bcc Ta, (110) plane strained biaxially by +1.5%
functional: TPSS
remark: doubtful
strain-induced change in total energy: 7.344 meV atom⁻¹

GaAlN2 in P3m1, -1.2% biaxial strain in the (0001) plane
functional: PET-OMat-S (machine-learned potential)
strain-induced change in total energy: 4.455 meV atom⁻¹
⟨σ_∥⟩ (tension positive): -5.434 GPa

CuZrSiAs in #129, (001) plane strained biaxially by -2%
functional: PET-OMAD-S (machine-learned potential)
strain-induced change in total energy: 9.494 meV atom⁻¹
⟨σ_∥⟩ (tension positive): -5.090 GPa

Mg₂NCl in #166, +4.5% shear deformation between [112̄0] and [11̄00]
functional: PBEsol
strain-induced change in total energy: 7.541 meV atom⁻¹
tangential stress: 3.860 GPa

Ru₃Hf₃As₂P in #174, (112̄0) plane strained biaxially by -3%
functional: PET-MAD-S 1.6 (machine-learned potential)
strain-induced change in total energy: 30.71 meV atom⁻¹
⟨σ_∥⟩ (tension positive): -10.78 GPa

Ti3CrMo2N6 in P-6, -1.5% biaxial strain in the (0001) plane
functional: SevenNet-0 (machine-learned potential)
strain-induced change in total energy: 5.090 meV atom⁻¹
⟨σ_∥⟩ (tension positive): -5.093 GPa

Al₃YO₆ in #146, under uniaxial strain of -2.4% in the [0001] direction
functional: MACE-MPA-0 (machine-learned potential)
strain-induced change in total energy: 4.759 meV atom⁻¹
uniaxial stress (+ tensile, − compressive): -6.431 GPa

ScSi2TaO8 in I-4m2, +2% uniaxial strain along [001], other dimensions held
functional: MACE-MPA-0+D3(BJ) (machine-learned potential)
strain-induced change in total energy: 5.933 meV atom⁻¹
uniaxial stress (+ tensile, − compressive): 8.715 GPa

SnCdLa₂O₆ in #14, +2.4% shear deformation between [100] and [010]
functional: PBEsol
strain-induced change in total energy: 1.320 meV atom⁻¹
tangential stress: 1.262 GPa

Co₂LaAs₂ in #139, (001) plane strained biaxially by +1.5%
functional: SevenNet-0 (machine-learned potential)
strain-induced change in total energy: 1.640 meV atom⁻¹
⟨σ_∥⟩ (tension positive): 1.186 GPa

PdNi3Si4 in Pm, +2.4% uniaxial strain along [001]
functional: GFN1-xTB (tight binding)
remark: doubtful: it relaxed to a cell whose proportions differ from the given one's by over 8%
strain-induced change in total energy: 1.871 meV atom⁻¹
uniaxial stress (+ tensile, − compressive): 1.573 GPa

CdHgSSe in R3m, +2.4% uniaxial strain along [0001]
functional: LAK
strain-induced change in total energy: 3.305 meV atom⁻¹
uniaxial stress (+ tensile, − compressive): 1.586 GPa

Ga₂In₂SeTe₃ in #42, (100) plane strained biaxially by -3%
functional: PBE
strain-induced change in total energy: 8.089 meV atom⁻¹
⟨σ_∥⟩ (tension positive): -1.480 GPa

CuLiS₂ in #58, (010) biaxial strain, ε_∥ = -4.5%, ε_⊥ = 0
functional: vdW-DF2
strain-induced change in total energy: 26.45 meV atom⁻¹
⟨σ_∥⟩ (tension positive): -5.657 GPa

Al₃In₃N₅P in #156, (0001) biaxial strain, ε_∥ = +2.4%, ε_⊥ = 0
functional: PET-OMAD-S (machine-learned potential)
strain-induced change in total energy: 12.70 meV atom⁻¹
⟨σ_∥⟩ (tension positive): 5.831 GPa

AlGa₂In₃Sb₆ in #8, (001) biaxial strain, ε_∥ = +1.5%, ε_⊥ = 0
functional: MACE-MPA-0+D3(BJ) (machine-learned potential)
strain-induced change in total energy: 5.111 meV atom⁻¹
⟨σ_∥⟩ (tension positive): 1.666 GPa